Computed values

(0001) surface of α-Al2O3, hydroxylated with 15.3 bridging OH per nm², reaction O-Al(iBu)2* + H2O → O-Al(iBu)(OH)* + isobutane (co-reactant's ligand exchange; following O-H* + Al(iBu)3 → O-Al(iBu)2* + isobutane; the grafted Al is bonded to one O and one OH of the surface), slab area 1.37 nm² per cell
functional: transition-state theory on r2SCAN+rVV10
remark: this method missed its lab check on barriers
common logarithm of the rate coefficient in s⁻¹ for reaction from the adsorbed state at T = 300 °C: 5.9
common logarithm of the rate coefficient in s⁻¹ for reaction from the adsorbed state at T = 400 °C: 6.8

clean Si(111)-2×2 with adatoms, reaction Sb(CH3)3(g) → Sb(CH3)2* + CH3* (dissociative adsorption; Sb(CH3)2 goes to the Si rest atom and CH3 to the Si adatom) at an adatom and the nearest rest atom (bare Si and bare Si), 1.54 nm² cell
functional: transition-state theory on rev-vdW-DF2//r2SCAN+rVV10
remark: r2SCAN+rVV10 missed its lab check on barriers; a spin crossing wasn't calculated; the path was followed in a higher electronic state; the surface has already gained unpaired spins
log10 of the rate coefficient in s⁻¹ for crossing the barrier out of the adsorbed state at 400 °C: 7.3
log10 of the rate coefficient in s⁻¹ for crossing the barrier out of the adsorbed state at 600 °C: 8.6
log10 of the rate coefficient in s⁻¹ for crossing the barrier out of the adsorbed state at 800 °C: 9.4
log10 of the rate coefficient in s⁻¹ for crossing the barrier out of the adsorbed state at 1000 °C: 10.0

hydroxylated bixbyite In2O3(111), with 3.4 bridging OH per nm², reaction O-InMe2* + N2O → O-InMe(OMe)* + N2 (oxidant's insertion; following O-H* + InMe3 → O-InMe2* + CH4; the grafted In is bonded to one O and one OH of the surface), 1.78 nm² cell
functional: transition-state theory on HSE06-D3(BJ)//r2SCAN+rVV10
remark: not checked against measurements
common logarithm of the rate coefficient in s⁻¹ for reaction from the adsorbed state at T = 300 °C: -7.4
common logarithm of the rate coefficient in s⁻¹ for reaction from the adsorbed state at T = 400 °C: -4.3

GaN(0001), with OH on three in four of the top Ga atoms and H2O on the rest, reaction O-H* + Si2Cl6 → O-Si(SiCl3)Cl2* + HCl (first ligand exchange; SiCl3 = trichlorosilyl), 1.05 nm² cell
functional: transition-state theory on rev-vdW-DF2//r2SCAN+rVV10
remark: r2SCAN+rVV10 missed its lab check on barriers; a more strongly bound state lies off this path; other bonds change too; the polar slab has an unscreened field
log10 of the rate coefficient in s⁻¹ for crossing the barrier out of the adsorbed state at 100 °C: 6.3
log10 of the rate coefficient in s⁻¹ for crossing the barrier out of the adsorbed state at 200 °C: 8.0
log10 of the rate coefficient in s⁻¹ for crossing the barrier out of the adsorbed state at 300 °C: 9.2
log10 of the rate coefficient in s⁻¹ for crossing the barrier out of the adsorbed state at 400 °C: 10.0